First-principles data

| Crystal | Symmetry | System | Method | Remark | Result |
|---|---|---|---|---|---|
| CrFeCo2N4 | Cm | -0.5% biaxial strain in the (001) plane | r2SCAN | - | volume 10 Å^3/atom |
| W-Mo compound WMo2 | P-3m1, #164 | - | MACE-MPA-0 (machine-learned potential) | - | volume 16 Å^3/atom |
| Hf2ZrTiO8 | C222 | - | PBE | - | computed minimum direct energy gap 2.970 eV |
| Y3TaO7 | C2221 | +1.5% biaxial strain in the (001) plane | PBEsol | - | computed VBM–CBM gap 3.5 eV |
| barium zirconium titanium oxide (Ba3ZrTi2O9) | P4/mmm, #123 | (001)-plane biaxial strain: +0.5% | PBEsol | - | volume 13 Å^3/atom |
| calcium gallium oxide (CaGa4O7) | C2/c, #15 | ε_biax = +2% in the (001) plane, all other strains zero | PET-OMAD-S+D3(BJ) (machine-learned potential) | - | E_strain 7.577 meV atom⁻¹; average of the two in-plane principal stresses (tension taken as positive) 4.431 GPa |
| MgZn3S3Te | P3m1 | -1.5% uniaxial strain along [11-20] | MACE-MPA-0 (machine-learned potential) | - | min. optical phonon freq. at Γ (imag. as negative) 38.31 cm-1 |
| ordered In0.5Ga0.5As0.75Sb0.25 | Amm2, #38 | - | PBE | - | volume 28 Å^3/atom |
| BO2N | - | free-standing 2D crystal, uniaxial strain εyy = -0.5%, y in-plane and ⊥ shortest lattice vector | rev-vdW-DF2 | without LO-TO splitting | highest Γ-point phonon frequency 1280 cm-1 |
| HfS2 | - | sheet, -2% uniaxial strain along a shortest lattice vector | PBE | - | E_vac − E_VBM 6.3 eV |
| ordered HgS0.5Se0.5 | R3m, #160 | - | LDA | - | E_form -0.2 eV/atom |
| Si2CSn | R3m, #160 | pressurized to 4 GPa | rev-vdW-DF2 | - | volume 16 Å^3/atom |